Compound, Symmetry, Method, Remark, Formation energy [eV per atom]
Heusler TiPd2In, -, HSE06, doubtful: it includes the strain energy of another functional's geometry, -0.72
Cu2CdSiS2Te2, #5, PET-OMat-S (machine-learned potential), -, -0.32
CaBeAsH, #156, RPA@r²SCAN, -, -0.82
BeSnPAs, #24, HSE06, -, -0.27
LuNbO4, F-43m, PBEsol+D3(BJ)-ATM, -, -2.83
Cs2SrCdCl6, Fm-3m, PET-OMAD-S (machine-learned potential), -, -1.93
Pd3TeS3Se2, #156, rVV10, -, -0.28
Mo2NiAl3, R-3m, r²SCAN+rVV10, -, -0.38
Ta3PtN, Pmmm, r²SCAN, -, -0.68
Cd6Hg2Se5Te3, #156, r²SCAN, -, -0.56
ScAlSe2O6F2, #6, r²SCAN, -, -2.22
TaW2NbP4, #187, PBEsol, -, -0.79
Nb2W3Mo4, P-3m1, PET-MAD-S 1.6 (machine-learned potential), -, -0.07
HfNbC2, R3m, r²SCAN, -, -0.67
Mo2SnPbO8, P21, HSE06, -, -1.76
BaCu2Ga, R-3m, LDA, -, -0.22
Li3HF2, P-3m1, RPA@r²SCAN, -, -2.26
CrPt2Pd, #123, HSE06, -, -0.32
MoAl2, #10, HSE06, doubtful: it includes the strain energy of another functional's geometry, -0.09
KMg2Cd2P3, R-3m, r²SCAN+rVV10, -, -0.56
NiCu2Sn2, P-6m2, r²SCAN+rVV10, -, -0.09
MoPt3Cu2, #123, LAK, doubtful: it includes the strain energy of another functional's geometry, -0.25
LiTaIrAl, #216, r²SCAN, -, -0.77
CdSnSe, #156, RPA@r²SCAN, -, -0.20
YCuBC, P4/nmm, vdW-DF-cx, doubtful: it includes the strain energy of another functional's geometry, -0.43
In6GaP2As5, #160, BEEF-vdW, doubtful: it includes the strain energy of another functional's geometry, -0.20
TeSeO4, #46, PBEsol, -, -0.93
LaOs2Al2B, P4/mmm, PBEsol, -, -0.50
Pt4NiPd3Si4, #121, mBEEF, doubtful: it includes the strain energy of another functional's geometry, -0.62
MgV2Te4, #12, r²SCAN, -, -0.69
Pb2CdSnTe4, #166, PBEsol, -, -0.32
MnCu2Ga, #123, SevenNet-0 (machine-learned potential), not the ground state, -0.05